Calculated properties

- 4H-carborundum, B atom occupying a C lattice site adjacent to interstitial O, in its lowest form at each charge: HSE06 (remark: not checked against measurements) (1−/1+) level relative to the valence band maximum 1.83 eV, pressure coefficient of ε(+1/-1) − EV 6 meV/GPa, pressure coefficient of EC − ε(+1/-1) -4 meV/GPa
- aluminium nitride, Be atom occupying an Al lattice site adjacent to a vacant Al site, net spin 1 μB at charge -1 and 0 μB at charge -2: HISS (remark: the spin is unsure; may be a broken-symmetry spin state; the pair isn't bound at some charges; this method missed its lab check) (2−/1−) level relative to the valence band maximum 2.74 eV, (2−/1−) level's depth below the conduction band minimum 3.88 eV
- monoclinic HfO2 (P21/c), Br on O's site, in its lowest form at each charge: r2SCAN (remark: not checked against measurements) (0/1+) level relative to the valence band maximum 4.40 eV, pressure coefficient of ε(+1/0) − EV 17 meV/GPa, pressure coefficient of EC − ε(+1/0) -11 meV/GPa
- rhombohedral moly disulfide, Ru atom occupying a Mo lattice site: G0W0 from r2SCAN + r2SCAN+rVV10 relaxation energies (remark: less sure for a partly filled d or f shell; a lower state may be missing; not converged with the cell's size; not checked against measurements) acceptor ionization energy (1−/0) 1.19 eV
- free-standing 2H-WSe2 monolayer with an Ni interstitial inside the layer: r2SCAN+rVV10 with spin–orbit coupling (remark: the same atoms are lower as another defect; such values missed their lab check) acceptor ionization energy (1−/0) 1.52 eV, (1−/0) level's depth below the conduction band minimum -0.11 eV, (0/-1) transition level referenced to vacuum -3.57 eV
- monoclinic ZrO2 (P21/c), interstitial Ta: DD-RSH-CAM (remark: a lower state may be missing; spin-orbit coupling matters here, and is left out; less sure for a partly filled d or f shell; an unsure finite-size correction; this method missed its lab check) (4+/5+) level relative to the valence band maximum 2.94 eV, (4+/5+) level's depth below the conduction band minimum 3.35 eV
- V_Se–V_Se (adjacent, same plane) in free-standing 1T-SnSe2 monolayer: rev-vdW-DF2 (remark: depends on the cell's size; such values missed their lab check) (0/1+) level relative to the valence band maximum 0.36 eV, donor ionization energy (0/1+) 0.36 eV, (+1/0) transition level referenced to vacuum -5.82 eV
- Cr on Hf's site in free-standing monolayer 1T-HfS2: r2SCAN+rVV10 (remark: depends on the cell's size; the carrier is lower when delocalised; one charge is never the lowest in HSE06 (negative U); such values missed their lab check) (0/1+) level relative to the valence band maximum -0.50 eV, donor ionization energy (0/1+) 2.13 eV, (+1/0) transition level referenced to vacuum -7.21 eV
- θ-Al2O3 (C2/m), F on O's site, in its lowest form at each charge: HSE06 (remark: not checked against measurements) (1−/1+) level relative to the valence band maximum 6.09 eV, pressure coefficient of ε(+1/-1) − EV 16 meV/GPa, pressure coefficient of EC − ε(+1/-1) 30 meV/GPa
- alpha-Si3N4 (P31c), Cr on Si's site, on the 6c site with 4 N neighbours at a mean 1.74 Å: HSE06 (remark: a lower state may be missing; less sure for a partly filled d or f shell; the host's gap may be too narrow; this method missed its lab check) (2−/1−) level relative to the valence band maximum 4.53 eV, (2−/1−) level's depth below the conduction band minimum 1.60 eV
- ferroelectric lithium metatantalate, W atom occupying a Li lattice site: G0W0 from r2SCAN + r2SCAN relaxation energies (remark: spin-orbit coupling matters here, and is left out; less sure for a partly filled d or f shell; an unsure finite-size correction; the host's gap is unsure; not converged with the cell's size; not checked against measurements) (4+/5+) level relative to the valence band maximum 3.26 eV
- alpha-quartz silicon(IV) oxide, O self-interstitial adjacent to an O self-interstitial, in its lowest form at each charge: HSEsol (remark: not checked against measurements) (2−/1−) level relative to the valence band maximum 5.19 eV, pressure coefficient of ε(-1/-2) − EV -44 meV/GPa, pressure coefficient of EC − ε(-1/-2) 148 meV/GPa